| Formula | Case | Theory | Remark | Result |
|---|---|---|---|---|
| H interstitial close to the Ge(111)/GeO2 interface | d = 5.8 Å from interface 1 into a-GeO2, bonding: 1 O (q = +1), 1 O (q = -1) | DFT (r2SCAN) | one site in one model; a metastable level in HSE06; includes a wider rearrangement of the stack; the H stays a proton, with its electrons on the stack's own atoms; the same calculation in HSE06 missed its lab check | ε(0/-1) − E_VBM, Ge 0.11 eV |
| O interstitial close to the Si(001)/Si4O5N2 interface | d = 0.1 Å from interface 1 into a-Si4O5N2, bonding: 2 Si (q = 0), 2 Si (q = -2) | hybrid DFT (HSE06) | one site in one model; its rebonding leaves an atom further out short of a bond | total spin moment in charge state -1 1 Bohr magnetons; shortest bond length of the O atom, to Si, charge state -1 1.637 angstrom; IAO partial charge on O (charge state -1) -0.91 e; maximum Hirshfeld spin moment on a single atom (Si), charge state -1 0.46 Bohr magnetons |